V_N–S complex near the SiO2/polar GaN interface, SiO2/GaN interface 1, gallium-polar (0001) orientation of the GaN, 1.3 Å into the GaN; HSE06 hybrid DFT (remark: one site in one model); net spin polarization N↑ − N↓ in charge state 0: 1 μ_B; shortest bond length of the S atom, to Ga, charge state 0: 2.265 angstrom; intrinsic atomic orbital (IAO) partial charge of S in charge state 0: -0.14 e; largest atomic Hirshfeld spin population, on Ga, charge state 0: 0.55 μ_B